{"formula": "triclinic VMgO₃", "sg": "P1̄", "case": "element: O, face: (1 1 1)", "xc": "r²SCAN", "energy to create one oxygen vacancy on a crystal facet [eV]": 4.69}
{"formula": "orthorhombic Sc₅Sb₄Te", "sg": "Immm", "case": "(010) slab", "xc": "the study of adsorption in BEEF-vdW (on RPBE's structures)", "σ_BEEF-vdW(ΔE_ads(O)) [eV]": 0.33}
{"formula": "UWC2", "sg": "Pnma", "xc": "r²SCAN+rVV10", "net magnetic moment μ [μ_B/atom]": 0.0}
{"formula": "V2GaC", "sg": "P63/mmc", "xc": "r²SCAN", "K_0 [GPa]": 189}
{"formula": "ZnTi6N4", "sg": "Cmcm", "case": "interstitial P", "xc": "r²SCAN", "remark": "with one N atom pushed out of its site, with the framework broken", "P binding energy (one added atom) [eV]": -2.08}
{"formula": "SrGeSe2", "sg": "Pmc21", "xc": "r²SCAN", "K_0 [GPa]": 40}
{"formula": "tetragonal AuTa", "sg": "P4/mmm", "xc": "RPA on RPBE's orbitals, for r²SCAN's lowest face", "γ_RPA [J/m^2]": 2.16}
{"formula": "trigonal Al₃Ca₃SbSi₂O₁₄", "sg": "P321", "xc": "r²SCAN", "shear modulus of elasticity [GPa]": 50, "modulus of elasticity in tension [GPa]": 131}
{"formula": "tetragonal MoTa₅", "sg": "P4/mmm", "case": "(102) slab", "xc": "r²SCAN+rVV10", "E_vac − E_F [eV]": 4.5}
{"formula": "monoclinic SnPd₂As", "sg": "P2₁/c", "xc": "r²SCAN", "mean atomic volume [Å^3/atom]": 18}
{"formula": "monoclinic Ag₅LaBa₂Se₆", "sg": "C2/m", "xc": "r²SCAN+rVV10", "mass per unit volume [g/cm3]": 6.52, "E_hull (compound itself excluded from the hull) [meV atom⁻¹]": -9, "cohesive energy [eV/atom]": 4.12}
{"formula": "tetragonal Zr₄HfC₄", "sg": "I4/m", "xc": "r²SCAN", "shear modulus of elasticity [GPa]": 141, "modulus of elasticity in tension [GPa]": 340}
{"formula": "rhombohedral HoKTe₂", "sg": "R3̄m", "xc": "r²SCAN+rVV10", "mass per unit volume [g/cm3]": 5.49, "E_hull (compound itself excluded from the hull) [meV atom⁻¹]": -158}
{"formula": "rhombohedral HgMg₄S₅", "sg": "R3m", "xc": "r²SCAN", "K_0 [GPa]": 59}
{"formula": "rhombohedral MoHfC₂", "sg": "R3m", "case": "neutral V(C)", "xc": "r²SCAN with the RPA's correction", "RPA-corrected carbon vacancy formation energy [eV]": 2.25}
{"formula": "orthorhombic In₅Cu₂Ba", "sg": "Immm", "case": "(121) slab", "xc": "r²SCAN", "γ_surf [J/m^2]": 0.7}